monoclinic La$_4$CoAu [No. 15] by DFT (r2SCAN) => La 5d partial density of states at the Fermi level per eV per La atom 1.03, La 4f partial density of states at the Fermi level per eV per La atom 0.099, Co 3d partial density of states at the Fermi level per eV per Co atom 0.32, Au 5d partial density of states at the Fermi level per eV per Au atom 0.085
tetragonal BaMgPdGe$_2$ [No. 119] by DFT (r2SCAN) => zz component of the Ge electric-field-gradient tensor in its principal axis system -9.36 ×10²¹ V/m², germanium electric field gradient (EFG) asymmetry parameter 0.53, unsigned quadrupole coupling constant (QCC) of Ge 44.3 MHz, highest Ge NQR frequency 7.22 MHz
tetragonal MnNi$_{14}$Sb [No. 123] by DFT (r2SCAN) => heat of formation -0.04 eV atom⁻¹
monoclinic VAu$_8$Al$_2$ [No. 8] by DFT (r2SCAN) => plasma energy 2.87 eV, root mean square (RMS) electron velocity on the Fermi surface 4.09 ×10⁵ m/s, product of electrical resistivity ρ and carrier mean free path λ 26.9 ×10⁻¹⁶ Ω m², plasma frequency along the direction where it is lowest 2.39 eV, maximum plasma frequency 3.41 eV, best-axis ρλ 20.1 ×10⁻¹⁶ Ω m²
tetragonal MnPtO$_4$ [No. 109] by hybrid DFT (HSE06) => calculated band gap 1.27 eV
monoclinic TiAs$_2$O$_7$ [No. 15] by DFT (r2SCAN) => hole effective mass along the b axis 2.3 m_0, m$_h$* (25° from a) 3.5 m_0, effective hole mass along a direction tilted 25° from the normal to the a–b plane 18 m_0
TaMoSi [P-62m] by DFT (r2SCAN) => resistivity × MFP, worst axis 44.4 ×10⁻¹⁶ Ω m²
monoclinic KPb$_2$PuBr$_8$ [No. 10] by r²SCAN+rVV10 shifted to the HSE06 gap => long-wavelength refractive index 1.85, electronic dielectric constant 3.42, index of refraction at 589 nm 1.89, Δn(λ → ∞) 0.045, refractive-index anisotropy at 589 nm 0.048, Abbe value 31